Computed values

alpha″-Fe<sub>8</sub>N | r2SCAN | formation energy from the elements: -0.1 eV/atom; vs expt.: Fe8N (phase not stated): formation enthalpy -0.012997 eV/atom (298 K)
CaPdPb (space group P-62m) | r2SCAN | formation energy from the elements: -0.7 eV/atom
NbBC (space group Cmcm) | PBEsol | formation energy from the elements: -0.4 eV/atom
NaPb<sub>2</sub>Sn (space group P4/mmm) | PBE | formation energy from the elements: -0.1 eV/atom
ordered Sc<sub>0.2</sub>Ga<sub>0.8</sub>N (space group P3m1) | r²SCAN+rVV10 | formation energy from the elements: -0.9 eV/atom
CsZnSiTe<sub>3</sub> (space group C2/m) | PBEsol | formation energy from the elements: -0.5 eV/atom
Cs<sub>2</sub>Au<sub>2</sub>Cl<sub>5</sub> (space group I-42m) | rev-vdW-DF2 | formation energy from the elements: -1.2 eV/atom
Ta<sub>2</sub>N<sub>3</sub> (space group C2/m) | r2SCAN | formation energy from the elements: -1.1 eV/atom
SrI<sub>2</sub> (space group Fm-3m) | r²SCAN+rVV10 | formation energy from the elements: -1.9 eV/atom; vs expt.: SrI2 (Pbca): formation enthalpy -135.5 kcal/mol (298 K)
ZrCl4 (space group P2/c) | r²SCAN+D4 | formation energy from the elements: -2.2 eV/atom; vs expt.: formation enthalpy -980.52 kJ/mol (polycrystal, 298.15 K, chlorination calorimetry)
Bi(CO<sub>3</sub>)F (space group Fdd2) | HSE06 | formation energy from the elements: -1.5 eV/atom
KPbLaCl6 (space group P-6) | r²SCAN+rVV10 | formation energy from the elements: -2.3 eV/atom